{"compound": "Sc₃Pt₂Ag₃ intermetallic", "space_group": "P31m", "system": "neutral Ag vacancy (VAg), 24-atom simulation cell, with respect to the elemental phases", "method": "DFT-PBEsol", "defect formation energy [eV]": 1.34}
{"compound": "CdHg2STe2", "space_group": "C2", "system": "neutral Cd-on-S antisite, 24-atom cell", "method": "r2SCAN+D4", "calculated widest gap near the Fermi level [eV]": 0.718, "calculated gap between filled and empty levels [eV]": 0.718}
{"compound": "RuIr₂NiAl₄ intermetallic", "space_group": "P4mm", "system": "(110) face, film thickness 8.4 Å", "method": "BLYP", "remark": "doubtful: it includes the strain energy of another functional's geometry", "surface energy [J/m²]": 1.42}
{"compound": "1T-TiS2", "space_group": "P-3m1", "system": "Y substituting for Ti, 1 in 9", "method": "DFT (LDA)", "remark": "doubtful: it includes the strain energy of another functional's geometry", "substitution energy [eV]": 0.02}
{"compound": "lanthanum cobalt boride (LaCo₄B)", "space_group": "P6/mmm", "system": "Ni incorporated on the Co sublattice (NiCo) (6-fold site), 4.17% Ni-doped", "method": "DFT-PBEsol", "density of states within about 0.4 eV of the Fermi level [states/eV per atom]": 1.154, "spin polarisation near the Fermi level [%]": -50.79, "net spin moment of the cell [μB]": 18.1, "largest spin moment on one atom [μB]": 1.644}
{"compound": "tantalum niobium vanadium carbide (Ta₄NbV₃C₈)", "space_group": "Pmm2", "system": "neutral C vacancy (Vac_C) (site 3 of 6), 32-atom simulation cell, with respect to the elemental phases", "method": "PET-MAD-S 1.6 (machine-learned potential)", "defect formation energy [eV]": 0.53}
{"compound": "InMnF3", "space_group": "Ama2", "system": "(100) surface, 8.1 Å film", "method": "optB88-vdW", "remark": "not the ground state", "ionization potential [eV]": 5.18}
{"compound": "ordered Au₂Sn₀.₅Ge₀.₅Sb", "space_group": "Imma", "method": "r2SCAN-L", "remark": "doubtful: it includes the strain energy of another functional's geometry", "energy of formation [eV per atom]": 0.05}
{"compound": "CaCuPtO4", "space_group": "Imma", "system": "neutral Cu vacancy, 28-atom cell", "method": "DFT (r2SCAN)", "mean outward shift of the defect site's first shell of neighbours [Å]": 0.313, "largest shift of a host atom [Å]": 0.363}
{"compound": "TaPt2SSe5", "space_group": "P3m1", "system": "neutral Se vacancy (site 5 of 5), 36-atom cell", "method": "r2SCAN+SOC", "density of states within about 0.4 eV of the Fermi level [states/eV per atom]": 0.311}
{"compound": "Fe₃Co₂Pt₃Ni₄ intermetallic", "space_group": "Pm", "system": "Pd incorporated on the Ni sublattice (PdNi) (next to 4 Fe, 5 Ni and 3 Pt), 1 in every 8 substituted", "method": "hybrid DFT (HSE06)", "density of states within about 0.4 eV of the Fermi level [states/eV per atom]": 0.232, "spin polarisation near the Fermi level [%]": -16.21, "net spin moment of the cell [μB]": 36.81, "largest spin moment on one atom [μB]": 3.564}
{"compound": "KLi2As", "space_group": "R-3m", "system": "Se substituting for As, 1 in 16", "method": "DFT (LDA)", "remark": "doubtful: it includes the strain energy of another functional's geometry", "substitution energy [eV]": -0.75}